[GGA-PBEsol] Ru₂CoAl (P4/mmm): lowest zone-center optical phonon frequency (negative if imaginary) = 74.24 1/cm
[GGA-PBEsol] ScTaO4 (Cmmm), +2% uniaxial strain along [010], other dimensions held: average nearest-neighbor distance = 2.001 Å, shortest bond length from Sc to its first coordination sphere = 2.071 Å, maximum first-shell Sc–neighbour separation r_max = 2.201 Å
[r2SCAN+SOC] Sc₅Ir₆Al (Immm): formation energy from the elements = -1.09 eV atom⁻¹
[r²SCAN] Sc₄TaTiCo₆ (I4/mmm) (remark: doubtful): formation energy from the elements = -0.36 eV atom⁻¹